ωB97X-D3(BJ) predicts that the bimolecular gas-phase exchange SiH2I2 + BH3 → SiH3I + BH2I has a ΔS‡ (298 K, 1 bar, singlet path, vs. separated reactants) of -149.6 J/(mol K) and a ΔZPE‡ (singlet, relative to separated reactants) of 13.6 kJ mol⁻¹.
r²SCAN+rVV10 gives monoclinic (P21/c) ZrO2 with Gd on 6.25% of the cation sites and compensating vacancies on 1.56% of the O sites (clamped to the polar phase's (001) plane at +1% biaxial strain, in its own lowest orientation, one quasi-random Zr30Gd2O63 cell) (remark: not checked against measurements) an energy referenced to the polar Pca21 film of -21.6 meV per formula unit.